Calculated properties

PBEsol (partly with r2SCAN force constants) + Boltzmann transport (3- and 4-phonon and isotope scattering) predicts that aluminium antimonide (AlSb) (relaxation time approximation (RTA), T = 300 K) has a phonon MFP Λ at κ_cum/κL = 10% of 39 nm, a phonon MFP Λ at κ_cum/κL = 50% of 390 nm and a phonon MFP Λ at κ_cum/κL = 90% of 4000 nm.